formula & symmetry & system & theory & remark & result \\
\hline
AlPt$_{2}$Ti(110) surface & P4/mmm & slab thickness = 8.0 Å & GGA-PBEsol & - & calculated energy band gap 0.0 eV \\
TiCuGe(010) surface & Pnma & slab thickness = 5.7 Å & r²SCAN & - & WF 4.4 eV \\
Cu$_{2}$Au$_{4}$Sr$_{3}$ & C2/m & Ag substitutional on Cu (Ag$_{\mathrm{Cu}}$), sublattice concentration 1/6 & PET-OMat-S (machine-learned potential) & - & substitutional energy -0.2 eV \\
Al$_{2}$B$_{4}$N$_{5}$P & R3 & - & PET-MAD-S 1.6+D3(BJ) (machine-learned potential) & - & atomic volume 11 Å³/atom \\
Ir$_{4}$La$_{8}$Ba(110) surface & C2/m & slab thickness = 8.2 Å & r²SCAN & doubtful: it includes the strain energy of another functional's geometry & γ$_{surf}$ 0.8 J/m2 \\
Co$_{6}$MgP$_{4}$ & P-6m2 & - & PBEsol+DMFT & - & largest long-lived d-shell local moment in the paramagnetic state 0.171 Bohr magnetons; largest instantaneous d-electron local moment 1.368 Bohr magnetons \\
Ti5MnIr6 & Immm & Pd substituting for Ir (13-fold site), 1 in 12 & GGA-PBEsol & - & substitutional energy 0.6 eV \\
AsSe$_{2}$ & C2/m & ultrathin sheet, 1-layer-thick film & r2SCAN+D3(BJ) & - & cleavage energy E$_{cl}$ 0.4 J/m2 \\
AlLa$_{2}$Mg & P4/mmm & neutral Mg antisite on the Al site (Mg$_{\mathrm{Al}}$), 32-atom simulation cell & HSE & - & near-Fermi-level density of states (DOS, window half-width ≈ 0.4 eV) 0.653 states/eV per atom \\
A15 V$_{3}$Ge & - & Cr substitutional on Ge (Cr$_{\mathrm{Ge}}$), sublattice concentration 1/8 & DFT-LDA & - & near-Fermi-level density of states (DOS, window half-width ≈ 0.4 eV) 1.199 states/eV per atom \\
Cr$_{23}$C$_{6}$ & Fm-3m & Cd substitutional on Cr (Cd$_{\mathrm{Cr}}$) (4-fold site), sublattice concentration 1/23 & SevenNet-0 (machine-learned potential) & - & substitutional energy 1.2 eV \\
gallium niobate & P2/c & - & GGA-PBEsol & - & Debye temperature Θ$_{D}$ from the average sound velocity 554.8 K \\
Al$_{2}$Ga$_{2}$Mn$_{3}$(100) surface & C2/m & slab thickness = 12.1 Å & r²SCAN & - & total magnetic moment per atom 1.3 Bohr magnetons per atom \\
Sr2ZnPAs & Cmc21 & (110) surface, 16.3 Å film & HISS & - & calculated E$_{g}$^dir 1.470 eV \\
HgMgS$_{2}$ & - & (010) thin film, thickness: approx. 9 Å, indexing: ordered cell, substitution: Pb for outermost Hg & r²SCAN & - & calculated energy band gap 2.0 eV \\
TiMo3Te8 & Pmm2 & neutral Te vacancy (site 2 of 4), 24-atom cell & rVV10 & - & near-Fermi-level density of states (DOS, window half-width ≈ 0.4 eV) 0.622 states/eV per atom \\
Zn$_{8}$MoTa$_{3}$ & P3m1 & - & HSE & - & near-Fermi-level density of states (DOS, window half-width ≈ 0.4 eV) 0.272 states/eV per atom \\
SnMn(10-10) surface & P6/mmm & slab thickness = 12.3 Å & HSE & - & total magnetic moment per atom 1.9 Bohr magnetons per atom \\
LiNaPb2Br5Cl & P1 & - & GGA-PBEsol & - & atomic volume 30 Å³/atom \\
Ga$_{3}$AlTeSeS$_{2}$ & Cm & - & r2SCAN+D3(BJ) & - & E$_{form}$ -0.7 eV/atom \\
Cu$_{4}$NiCo$_{5}$ & P3m1 & Ir substitutional on Co (Ir$_{\mathrm{Co}}$) (site 1 of 5), 6.67% Ir-doped & r²SCAN & - & a 2.493 angstrom; lattice constant c 20.82 angstrom; mean dopant-site bond length (CN = 12) 2.551 angstrom; atomic volume change ΔΩ/Ω$_{0}$ 1.320 % \\
hollandite-type Cr$_{4}$KO$_{8}$ & - & neutral Cr monovacancy (V$_{\mathrm{Cr}}$), 26-atom simulation cell & r2SCAN+rVV10 & - & near-Fermi-level density of states (DOS, window half-width ≈ 0.4 eV) 0.240 states/eV per atom; spin polarisation near the Fermi level 100 %; M$_{tot}$ per cell 12 Bohr magnetons; max. atomic spin moment m$_{s}$ 1.922 Bohr magnetons \\
Ga2AlN2P & Imm2 & (100) surface, 6.8 Å film & GGA-PBEsol & - & γ$_{surf}$ 1.1 J/m2 \\
TiTa2NbC4 & I-4m2 & - & r²SCAN & - & E$_{form}$ -0.8 eV/atom \\